First-principles data

PET-MAD, on structures that it relaxed and DFT didn't predicts that the (021) surface of ZrSi2 (Cmcm) (remark: on (021), next to Si and Zr) has a dissociative adsorption barrier of gas-phase N2 (MLIP, on MLIP-relaxed structures) of 0.92 eV, a dissociation barrier of adsorbed N2 (MLIP, on MLIP-relaxed structures) of 1.06 eV, a transition-state energy for N2 dissociation (MLIP energies and geometries) of 0.92 eV and a dissociative adsorption energy of N2 with fragments on neighboring sites, relaxed and evaluated with a machine-learned potential of -1.60 eV. PET-MAD, on structures that it relaxed and DFT didn't gives the (10-11) surface plane of Th2Ni11Zn6 (R-3m) (remark: on (10−11), next to Ni, Th and Zn) a dissociative adsorption barrier of gas-phase N2 (MLIP, on MLIP-relaxed structures) of 0.73 eV, a dissociation barrier of adsorbed N2 (MLIP, on MLIP-relaxed structures) of 1.69 eV, a transition-state energy for N2 dissociation (MLIP energies and geometries) of 0.73 eV and a dissociative adsorption energy of N2 with fragments on neighboring sites, relaxed and evaluated with a machine-learned potential of 0.22 eV.